Computed values

At the r²SCAN level, In2AuBa6 [P21/c] shows an energy of formation of -0.43 eV/atom.
At the r²SCAN level, Rh3NiLa2Ge4 [P-4m2] shows an energy of formation of -0.84 eV/atom.